Calculated properties

At the PET-OMAD-S (machine-learned potential) level, substitutional cadmium on the indium site (next to 4 As) in In4AlN2As3 (Cm) (1 in 12) shows a substitution energy E_sub of 0.50 eV. According to r2SCAN+D4, substitutional sulfur on the chlorine site in cesium silver indium chloride (I4/mmm) (1 in 18) has a substitution energy E_sub of 2.89 eV. According to DFT-r2SCAN, Tl substituting for Cd (site 3 of 5) in Cd5ZnS5Te (P3m1) (1 in 20) has a substitution energy E_sub of 1.70 eV. At the PET-MAD-S 1.6 (machine-learned potential) level, Zn substituting for In (site 1 of 3) in In6GaSb7 (C2/m) (1 in 18) shows a substitution energy E_sub of 0.46 eV.